First-principles data

DFT (LDA) predicts that the point defect F_{i}^0 in monoclinic Al4N3P (Pm) (supercell of 32 atoms) has a theoretical gap between the highest occupied and lowest unoccupied levels of 0.000 eV.